Within r2SCAN+D3(BJ), Zn substituting for Ga (site 1 of 6) in Ga2TeS (Cm) (1 in 18) is found to have a unit cell dimension a of 16.34 Å, a unit-cell edge length b of 3.872 Å, a cell length c of 10.46 Å and a relative change in volume per atom of -1.038 %.

The point defect Ni(Pd) in rhombohedral BaPdAg₂Ga₄ (R3̄m) (1 of 4 replaced) was studied in r2SCAN, where its unit cell dimension a equals 4.390 Å, its cell length c equals 29.50 Å, its average nearest-neighbor distance at the 8-coordinate dopant site equals 2.581 Å and its relative change in volume per atom equals -0.948 %.